First-principles data

wurtzite GaAs (P63mc) by GW (G₀W₀@LDA) → computed smallest valence-to-conduction band gap at the same k-point 0.926 eV [measured: GaAs (F-43m): band gap = 1.4 eV (300 K)]
hexagonal Y$_5$GaN$_6$ (P-6m2) by HSE → computed smallest valence-to-conduction band gap at the same k-point 2.014 eV
orthorhombic Fe$_2$CoNi (Pmm2) by EAM (force field) (remark: doubtful: it relaxed to a cell whose proportions differ from the given one's by over 8%) → atomic volume 11.5 A^3/atom
Cu3Au-type MnPt$_3$ by GGA-PBEsol → net magnetization 1.05 μ_B/atom [measured: saturation moment per atom = 1.03 μB (Cu3Au type, 77 K)]
SnGe3Se4 (Cm) by PET-OMAD-S (machine-learned potential) → atomic volume 23.1 A^3/atom
tetragonal Sr$_2$IrVO$_6$ (I4/m), +1% (110) biaxial strain by r²SCAN → computed smallest valence-to-conduction band gap at the same k-point 0.435 eV
orthorhombic InScN$_2$ (Pna2$_1$), +1.2% strain applied along the [100] axis by GGA-PBEsol → unit cell dimension a 6.188 angstrom, cell length b 7.020 angstrom, lattice constant c 5.449 angstrom, theoretical density 5.269 g/cm3, average nearest-neighbour interatomic distance 2.107 angstrom, shortest In–neighbor distance in the first coordination shell 2.160 angstrom
hexagonal CsMnI$_3$ (P6$_3$/mmc), +3% (0001) biaxial strain by HSE (remark: doubtful: the k-points may have missed a band edge, or a crossing of bands) → computed bandgap 3.97 eV
wurtzite BP (P63mc) by GGA-PBE → lowest optical-branch frequency at the BZ center (negative for an imaginary mode) 220.3 cm-1
hexagonal NaNbS$_2$ (P6$_3$/mmc), -1.2% (10-10) biaxial strain by PET-MAD-S 1.6 (machine-learned potential) → elastic strain energy 2.584 meV/atom, mean biaxial stress (tension positive) -1.974 GPa
orthorhombic Fe$_2$SiO$_4$ (Fmm2) by LDA → net magnetization 0.00 μ_B/atom
hcp Al (P63/mmc), -0.8% biaxial strain in the (0001) plane by GGA-PBE → density of states N(E) averaged over approximately E$_F$ ± 0.2 eV 0.423 states/eV per atom, elastic strain energy 1.501 meV/atom, mean biaxial stress (tension positive) -1.741 GPa